DFT results

the reaction Al(CH3)2F* → Al(CH3)F* + CH3* on W(110) / RPBE//rev-vdW-DF2 (remark: no saddle, as the path falls straight to the products; the top lies below the separated reactants or products) / energy of the proposed path's top relative to the gas-phase reactant -1.00 eV
the reaction Al(C2H5)3* → Al(C2H5)2* + C2H5* on Al/Ni-terminated NiAl(110) precovered with 22.4 Ni per nm², 0.94 nm² cell / rev-vdW-DF2 (remark: this method missed its lab check on clean surfaces' barriers; the surface itself rearranges; the program warned about an electronic state; the layer rearranges into a lower form than its reference; no saddle was found on the path; a reactant or product has no intact minimum; further bonds break past the saddle) / energy of the proposed path's top relative to the gas-phase reactant -2.73 eV / energy of the proposed path's top less that on the clean surface, both relative to the gas -1.75 eV
the reaction TiBr4* → TiBr3* + Br* on Al-terminated Al3Ti(110) / optB88-vdW//rev-vdW-DF2 (remark: the same calculation in rev-vdW-DF2 missed its lab check; no saddle was found on the path) / energy of the proposed path's top relative to the gas-phase reactant -2.04 eV
AlI3(ads) → AlI2(ads) + I(ads) on θ-CuAl2(001) (Al termination, Cu precoverage 21.9 nm⁻²), cell cross-section 1.46 nm^2 / RPBE//rev-vdW-DF2 (remark: the layer has a lower arrangement that the search missed; the surface itself rearranges; the layer rearranges into a lower form than its reference; the layer is metastable; no saddle was found on the path; a reactant or product has no intact minimum; further bonds break past the saddle) / energy of the proposed path's top relative to the gas-phase reactant -0.68 eV